According to one-shot HSE06 on r²SCAN+rVV10 orbitals and geometries, anatase TiO2 (112) (bulk I41/amd, free-standing slab, 6 cation layers) (1 O replaced by 2 F apiece on each surface per 29 Å² cell) (remark: not checked against measurements; these methods wrongly put other TiO2 phases below rutile) has an energy relative to the bulk rutile (P42/mnm) phase and free HF and H2O at 0 K of -71.9 meV per cation and a ΔE_bulk of the parent crystal vs. rutile (P42/mnm) of -90.5 meV per cation.